{"formula": "Si", "sg": "Fd-3m, no. 227", "case": "constant hydrostatic P = 4 GPa, tension ∥ [111], other σij relaxed, σ and ε referenced to the state under P alone", "xc": "r²SCAN", "true tensile stress (at 15% tensile strain) [GPa]": 24.1, "true tensile stress (at 17.5% tensile strain) [GPa]": 25.4, "true tensile stress (at 20% tensile strain) [GPa]": 25.8, "true tensile stress (at 22.5% tensile strain) [GPa]": 25.5, "true tensile stress (at 25% tensile strain) [GPa]": 24.9}
{"formula": "Cu", "sg": "Fm-3m", "case": "in tension along [221], other stresses relaxed", "xc": "RPBE", "true tensile stress (at 10% tensile strain) [GPa]": 3.79}
{"formula": "AlN (aluminum nitride)", "sg": "P6_3mc, no. 186", "case": "ordered alloy with boron at a site fraction x = 1/4 on the aluminum sublattice, wurtzite-type, uncharged Al3BN4 cell in space group P3m1 with full (0001) monolayers of B, [0001] tensile loading with all other stresses relaxed to zero", "xc": "r²SCAN", "true tensile stress (at 15% tensile strain) [GPa]": 51.6, "true tensile stress (at 17.5% tensile strain) [GPa]": 50.7, "true tensile stress (at 20% tensile strain) [GPa]": 45.6}
{"formula": "Ta", "sg": "Im-3m, no. 229", "case": "uniaxial strain εzz, z ⊥ (111), εxx = εyy = εxy = 0", "xc": "GGA-PBEsol", "remark": "past the first instability in r2SCAN", "true tensile stress (at 45% tensile strain) [GPa]": 37.4, "true tensile stress (at 48% tensile strain) [GPa]": 37.2, "true tensile stress (at 51% tensile strain) [GPa]": 36.9, "true tensile stress (at 54% tensile strain) [GPa]": 36.3}